compound & space group & case & method & volume change (at 1% tensile strain) [%] & volume change (at 2.5% tensile strain) [%] & volume change (at 5% tensile strain) [%] & volume change (at 7.5% tensile strain) [%] & volume change (at 10% tensile strain) [%] & volume change (at 12.5% tensile strain) [%] \\
\hline
ZnO & P6$_{3}$mc, #186 & wurtzite phase, tensile loading in the [2-1-10] direction under 8 GPa constant confining pressure, remaining stresses relaxed, stress and strain measured from the hydrostatically compressed state & r2SCAN meta-GGA & 0.2 & 0.3 & 0.4 & 0.2 & -0.4 & -1.4 \\